DFT results

Formula & Space group & System & Theory & Work function [eV] \\
\hline
tetragonal Mg2Hf2Ti & #139 & (110)-oriented surface, 8.5 Å thin film & mBEEF & 3.76 \\
tetragonal TiIn3 & #139 & (100)-oriented surface, 4.2 Å thin film & HSE06 & 3.94 \\
trigonal Fe7Co2 & #164 & (0001)-oriented surface, 21.8 Å thin film & vdW-DF2 & 3.63 \\
MgNi2In & - & (10-10) film, thickness t ≈ 11 Å (ordered-cell indices), Al substitution at the outermost In sites & PBEsol & 4.52 \\
Sc5In2Al & I4/mmm & (100) surface, 4.5 Å film & r²SCAN+D3(BJ)-ATM & 3.21 \\
orthorhombic Ba3O & #67 & (110)-oriented surface, 9.0 Å thin film & PBEsol & 2.20 \\
Ir8Rh & - & (100) film, slab thickness ca. 8 Å, Miller indices {110} in the underlying cubic lattice, Au substitution at the outermost Ir positions & vdW-DF-cx & 5.37 \\
tetragonal ordered Hf0.5Ti0.5Ag & #99 & (110)-oriented surface, 4.7 Å thin film & r²SCAN+SOC & 4.05 \\
tetragonal LaScP & #139 & (100)-oriented surface, 8.3 Å thin film & HISS+SOC & 2.95 \\
rhombohedral Mg2InN & #166 & (11-20)-oriented surface, 6.4 Å thin film & PBEsol & 3.66 \\
tetragonal SrNi2Si2 & #139 & (101)-oriented surface, 7.5 Å thin film & PBEsol & 4.32 \\
Sc2BiO2 & I4/mmm & (101) surface, 10.5 Å film & PBEsol & 2.79 \\
Ta4Cr & - & (100) film, about 7 Å thick ({210} on the underlying cubic axes), with Hf for the outermost Ta & HSE06 & 3.60 \\
cubic CaMgAgGa & #216 & (110)-oriented surface, 9.8 Å thin film & PBEsol & 3.24 \\
BaMgIn3 & - & (100) film, ≈7 Å thick, In → Al substitution at the outermost In sites & r2SCAN & 3.30 \\
rhombohedral ordered TiW0.5Mo0.5C2 & #160 & (11-20)-oriented surface, 6.1 Å thin film & LDA & 4.25 \\